Simulation summary

ordered HfSe1.75S0.25 [Cm] by rVV10 => heat of formation -1.32 eV per atom
In3Pd [Cmcm] by PET-OMat-S (machine-learned potential) => heat of formation -0.16 eV per atom
AlNbO4 [F-43m] by DFT-LDA => heat of formation -3.05 eV per atom
ScCsGeBr6 [P312] by SevenNet-0 (machine-learned potential) => heat of formation -1.52 eV per atom
CdB2TiO6 [R-3] by HSE => heat of formation -2.47 eV per atom
Ca2Ni [I4/mcm] by HSE (remark: doubtful: it includes the strain energy of another functional's geometry) => heat of formation 0.02 eV per atom
NiRuMo2 [P4/mmm] by MACE-MPA-0 (machine-learned potential) => heat of formation 0.01 eV per atom
Zr6BSi2 [P-62m] by r2SCAN+rVV10 => heat of formation -0.69 eV per atom